Formula; Symmetry; Method; Remark; Magnetization M [μ_B/atom]
LiReO2F4; P-421m; r²SCAN+rVV10; -; 0.0
zirconium trisulfide; P21/m; r²SCAN+rVV10; -; 0.0
Ca6LuPt3; P63mc; PBE; -; 0.0
Sr2Cu2O5; Pmmm; r²SCAN; -; 0.0
YAuSi; P63mc; PBE; -; 0.0
RbNiCrF6; F-43m; r²SCAN+U; -; 0.6
TmLuF6; P-6; r²SCAN; 4f moments left out; 0.0
Y2Te4O11; C2/c; r²SCAN; -; 0.0